{"formula": "hexagonal Sb2Te", "sg": "#164", "case": "biaxially strained by +2% in the (0001) plane", "xc": "r²SCAN+D3(BJ)", "cell volume per atom [Å^3/atom]": 32}
{"formula": "La2IrRh", "sg": "Fm-3m", "xc": "PBEsol", "bulk modulus B_0 [GPa]": 106}
{"formula": "Au", "sg": "Cmcm", "xc": "PBEsol", "cell parameter a [Å]": 2.867, "b [Å]": 4.988, "c-axis length [Å]": 9.522, "ρ_calc [g/cm3]": 19.22, "avg. NN distance r_NN [Å]": 2.867, "average nearest-neighbor distance around Au (CN = 12) [Å]": 2.887, "experiment": "Au (native gold, Fm-3m): density = 19.3 g/cm³"}
{"formula": "ZrSn2S2Se4", "sg": "#156", "case": "+2.4% [0001] uniaxial strain, lateral dimensions fixed", "xc": "r²SCAN+D3(BJ)", "strain energy per atom [meV per atom]": 1.209, "longitudinal stress in uniaxial tension (+) or compression (−) [GPa]": 0.613}
{"formula": "CaPb2I6 (calcium lead iodide)", "sg": "#12", "xc": "r²SCAN+rVV10", "formation energy from the elements [eV atom⁻¹]": -1.4}
{"formula": "Cu3SeS", "sg": "#146", "xc": "vdW-DF3-opt2", "electronic density of states near the Fermi level (within about 0.4 eV) [states/eV per atom]": 0.699, "formation energy referenced to the R32 phases of Cu3S2 and Cu3Se2 [meV per atom]": 3.679}
{"formula": "MoCoP (molybdenum cobalt phosphide)", "sg": "#189", "xc": "PBEsol", "elastic constant C33 [GPa]": 430.9, "elastic constant C44 [GPa]": 151.5, "Poisson's ratio ν_H in the Hill approximation": 0.283, "polycrystalline P-wave velocity [km s⁻¹]": 7.347, "polycrystalline shear wave velocity [km s⁻¹]": 4.043, "Debye temperature derived from elastic moduli [K]": 589.0}
{"formula": "Rb2PdHg2Cl8 (rubidium palladium mercury chloride)", "sg": "#12", "case": "shear strain of +2.25% between the [010] and [001] directions", "xc": "mBEEF", "computed E_g [eV]": 2.2}
{"formula": "BiAlF6 (bismuth aluminum fluoride)", "sg": "#148", "case": "under an applied pressure of 8 GPa", "xc": "PBEsol+D3", "remark": "without LO-TO splitting", "highest phonon wavenumber at q = 0 (without LO–TO splitting) [cm⁻¹]": 620}
{"formula": "TaNb2Pt3", "sg": "P4/mmm", "xc": "HSE06", "electronic density of states near the Fermi level (within about 0.2 eV) [states/eV per atom]": 0.431}
{"formula": "Ag-Ni-Al compound Ag2NiAl3", "sg": "#123", "xc": "r2SCAN", "ρ_0λ along c [10⁻¹⁶ Ω m²]": 19.23}
{"formula": "Y-Au compound YAu", "sg": "#194", "xc": "r2SCAN", "lowest optical phonon frequency at Γ (imaginary shown as negative) [cm⁻¹]": 71.49}